We ran r²SCAN on Li_Zn (site 4 of 6) in Zn6S3Se2Te (space group P3m1, No. 156) (1 of 18 replaced) (remark: doubtful) and found that its total magnetic moment per cell is 0.250 Bohr magnetons and its largest local magnetic moment (spin contribution) is 0.069 Bohr magnetons.
We ran r²SCAN on Cu_i^0 in Rb2PdN2O4Cl2 (space group Cmce, No. 64) (vs. pure elements, 44 atoms/cell) and found that its defect formation energy is 1.76 eV.
When the (10-10) Mg6MnGa2 surface (space group P-62m, No. 189) (13.9 Å thick layer) is calculated with vdW-DF-cx (remark: not the ground state), the work function φ is 3.88 eV.
When CaYPS (space group R3m, No. 160) is calculated with r²SCAN, the elastic modulus C33 is 123.6 GPa, the elastic modulus C44 is 54.28 GPa, the Poisson's ratio (Hill) is 0.212, the longitudinal sound velocity vl (polycrystalline) is 6.342 km/s, the shear sound speed (polycrystalline) is 3.832 km/s and the Debye temperature from elastic constants is 441.3 K.
We ran r2SCAN+rVV10 on the (010) surface of GeSi5 (space group P21/m) (7.7 Å film, hydrogen-capped) and found that its IP is 4.83 eV.
We ran SOGGA on Ta_In (7-fold site) in Pd3In7 (space group Im-3m, No. 229) (1 of 28 replaced) (remark: doubtful: it includes the strain energy of another functional's geometry) and found that its substitutional energy is 2.27 eV.
When Ba2LiCuAs2 (space group Amm2, No. 38) is calculated with HSE, the V/N is 30.5 Å³/atom.
When the (10-10) Zr6SiSb2 surface (space group P-62m, No. 189) (13.0 Å thick layer) is calculated with r2SCAN+SOC (remark: doubtful: it includes the strain energy of another functional's geometry), the surface energy γ is 1.54 J m⁻².
We ran HSE on TiNb3C2N2 (space group I4/mmm, No. 139) and found that its DOS within ~0.4 eV of EF is 0.331 states/eV per atom.
When a two-dimensional (2D) nanosheet of NbPo2H (space group R3m, No. 160) (N = 3 layers) is calculated with HSE06+D3, the energy of cleavage is 0.36 J m⁻².
When the (100) Pt4PdCu4 surface (space group I4/mmm, No. 139) (8.0 Å thick layer) is calculated with r2SCAN+SOC, the work function φ is 4.89 eV.
When the (100) surface of NiBi4 (space group P4/nbm) (13.0 Å film) is calculated with GGA-PBEsol, the work function φ is 3.89 eV.
We ran r2SCAN+SOC on TaNbMo2C4 (space group Cm, No. 8) and found that its calculated bandgap energy is 0.00 eV.
When a (100) film of CoGe2 (about 7 Å thick, with Ir for the outermost Co) is calculated with GGA-PBEsol, the average nearest-neighbor distance is 2.432 Å, the distance between the outermost atomic planes is 5.805 Å and the first-neighbor distance from a substitutional site to the film's host atoms is 2.452 Å.
We ran PET-OMat-S (machine-learned potential) on the (10-10) surface of YZrP2 (space group R-3m) (11.0 Å film) and found that its surface energy γ is 1.70 J m⁻².
When Mg_Nb in A15 Nb3Rh (1 of 24 replaced) is calculated with r²SCAN, the DOS within ~0.4 eV of EF is 0.753 states/eV per atom.